BaIrAlO6 in P-31c
functional: DFT-PBEsol
ΔEf: -1.9 eV per atom

LaIrSbO6 in P312, -3% (0001) biaxial strain
functional: PBEsol+SOC
net magnetization: 0.0 Bohr magnetons per atom

SrCu2SiTe4 in I222
functional: TASK
remark: doubtful: the gap is so narrow that the bands may be inverted
me*: 0.29 m₀

HfTeHI in R3m
functional: r2SCAN+D3(BJ)
calculated minimum vertical band gap: 2.253 eV

ZrTi5AlAs2 in Amm2
functional: PET-OMAD-S (machine-learned potential)
mean atomic volume: 17 Å3/atom

Ta7Mo in R-3m, +2.4% uniaxial strain along [1-100]
functional: SCAN+rVV10
calculated VBM–CBM gap: 0.0 eV

ZrRhPdAg in Pmmm, fixed ZrRhPdCu cell
functional: PET-OMat-S (machine-learned potential)
arithmetic mean of the Voigt and Reuss shear moduli: 94.37 GPa
E_Hill: 249.4 GPa
Poisson's ratio (Voigt–Reuss–Hill average): 0.322
polycrystalline P-wave velocity: 5.701 km/s
polycrystalline transverse sound velocity: 2.924 km/s
ΘD (elastic): 392.2 K

C10H10Br4N2Pt in C2/m, [001], [010] shear strain component = +1.5%
functional: r2SCAN+D3(BJ)
E_strain: 0.009 meV/atom
τ_shear: 0.029 GPa

BiInS3 in Cmc2_1
functional: DFT (LDA)
ΔEf: -0.5 eV per atom

Zr3HfSe2Te6 in P2/m, -1.2% (010) biaxial strain
functional: hybrid DFT (HSE06)
calculated VBM–CBM gap: 0.0 eV

Cu7Ni in Fm-3m
functional: PET-OMat-S (machine-learned potential)
mean atomic volume: 12 Å3/atom

B5AlN4P2 in R3, (0001) biaxial strain, ε∥ = +1%, ε⊥ = 0
functional: hybrid DFT (HSE06)
me*: 0.70 m₀